First-principles data

Task: estimate the r²SCAN on HSE06 geometries result for a substitutional Zn impurity in diamond cubic elemental silicon (charge 0, spin 1, about C3v symmetry, nucleus: Si with 4 Si at 2.35 to 2.36 Å, 6.01 Å from the atom with the most spin, mean of 3 alike) (remark: the ground state is unsure; sensitive to the k-mesh; the isotropic part lacks core polarization).
Answer: ²⁹Si isotropic hf coupling (A_xx + A_yy + A_zz)/3 -4.84 MHz and b(²⁹Si) (A∥ = a + 2b) -1.63 MHz